Compound & Space group & System & Theory & Remark & Result & expt. \\
\hline
Li8PoTe3 & Pm-3m & - & r2SCAN meta-GGA & - & mean electronic relative permittivity 4.728; long-wavelength refractive index (mean over directions) 2.174; birefringence (extraordinary less ordinary index) 0.000 & - \\
trigonal silver dicyanamide (AgC2N3) & - & +1% uniaxial strain along [1-100] & DFT (PBEsol) & - & mean electronic relative permittivity 3.997; long-wavelength refractive index (mean over directions) 1.999 & - \\
RaTe3 & P-421m & - & r2SCAN meta-GGA & doubtful & mean electronic relative permittivity 9.297; long-wavelength refractive index (mean over directions) 3.049 & - \\
BiAlScLiO6 & R3 & +3% uniaxial strain along [1-100], other dimensions held & DFT (PBEsol) & doubtful & mean electronic relative permittivity 5.365; long-wavelength refractive index (mean over directions) 2.316 & - \\
K2SrSnTe4 & I-42m & +1.5% uniaxial strain along [100] & DFT (PBEsol) & doubtful & mean electronic relative permittivity 7.283; long-wavelength refractive index (mean over directions) 2.699 & - \\
MgCd2SeTe2 & Cm & - & DFT (PBEsol) & doubtful & mean electronic relative permittivity 7.265; mean lattice thermal conductivity at 300 K 4.042 W/(m K); mean lattice thermal conductivity at 300 K with a single isotope of each element 4.101 W/(m K); long-wavelength refractive index (mean over directions) 2.695 & - \\
BeMgSe2 & I-42d & - & r2SCAN meta-GGA & - & mean electronic relative permittivity 4.940; long-wavelength refractive index (mean over directions) 2.223; birefringence (extraordinary less ordinary index) -0.007 & - \\
VKOBr3Cl & P1 & -0.75% biaxial strain in the (001) plane & DFT (PBEsol) & doubtful & mean electronic relative permittivity 5.135; long-wavelength refractive index (mean over directions) 2.266 & - \\
CdRb3H5 & I4/mcm & +0.8% biaxial strain in the (001) plane & r2SCAN+D4 & - & mean electronic relative permittivity 2.891; long-wavelength refractive index (mean over directions) 1.700; birefringence (extraordinary less ordinary index) 0.023 & - \\
BeMgGe2As2P2 & C2 & - & r2SCAN meta-GGA & - & mean electronic relative permittivity 10.12; long-wavelength refractive index (mean over directions) 3.182 & - \\
Cs3AsO4 & P63 & - & GAM & - & mean electronic relative permittivity 2.489; long-wavelength refractive index (mean over directions) 1.577; birefringence (extraordinary less ordinary index) 0.009 & - \\
AgLi4Br5 & R3m & - & r2SCAN+D3(BJ) & - & mean electronic relative permittivity 2.886; long-wavelength refractive index (mean over directions) 1.699; birefringence (extraordinary less ordinary index) -0.003 & - \\
SiGeO4 & I-4 & - & r2SCAN meta-GGA & - & mean electronic relative permittivity 2.374; long-wavelength refractive index (mean over directions) 1.541; birefringence (extraordinary less ordinary index) 0.009 & - \\
Cd4PbTe2Se3 & Cm & - & r2SCAN meta-GGA & - & mean electronic relative permittivity 7.213; long-wavelength refractive index (mean over directions) 2.686 & - \\
NaRhS2 & P-3m1 & +2% uniaxial strain along [11-20] & DFT (PBEsol) & doubtful & mean electronic relative permittivity 11.57; long-wavelength refractive index (mean over directions) 3.401 & - \\
Rb2Mg3SiAs4 & C222 & - & r2SCAN meta-GGA & - & mean electronic relative permittivity 6.257; long-wavelength refractive index (mean over directions) 2.501 & - \\
Al2AuNaSe4 & I-4 & - & PBEsol+D4 & doubtful & mean electronic relative permittivity 7.046; long-wavelength refractive index (mean over directions) 2.654 & - \\
BiRh2Ti2As & P-4m2 & - & r2SCAN+D3(BJ) & doubtful & mean electronic relative permittivity 18.64; long-wavelength refractive index (mean over directions) 4.318 & - \\
B3 AlSb & - & +1.5% biaxial strain in the (110) plane, other dimensions held & DFT (PBEsol) & doubtful & mean electronic relative permittivity 12.39; long-wavelength refractive index (mean over directions) 3.520 & unstrained AlSb (cubic, F-43m): electronic permittivity 10.2; unstrained AlSb (zincblende, F-43m): refractive index 3.4 (300 K) \\
Be2Cd2STe3 & P-4m2 & on the lattice of Be2Zn2STe3 & r2SCAN meta-GGA & - & mean electronic relative permittivity 7.257; long-wavelength refractive index (mean over directions) 2.694 & - \\
Bi2ScNaO6 & R3 & +3% biaxial strain in the (0001) plane & r2SCAN meta-GGA & doubtful & mean electronic relative permittivity 6.296; long-wavelength refractive index (mean over directions) 2.509 & - \\
InScCu2S3Te & P1 & - & DFT (PBEsol) & doubtful & mean electronic relative permittivity 10.83; long-wavelength refractive index (mean over directions) 3.291 & - \\
PdRb2As2 & Cmcm & - & DFT (PBEsol) & doubtful & mean electronic relative permittivity 7.917; long-wavelength refractive index (mean over directions) 2.814 & - \\
PbTi2Sr3O9 & P-3m1 & - & PBEsol+U & - & mean electronic relative permittivity 5.512; long-wavelength refractive index (mean over directions) 2.348; birefringence (extraordinary less ordinary index) -0.006 & - \\